r²SCAN run on AlInAsBi (Pmm2), on the lattice of AlInSbBi finished: lowest optical-branch frequency at the BZ center (negative for an imaginary mode) = 55.47 cm⁻¹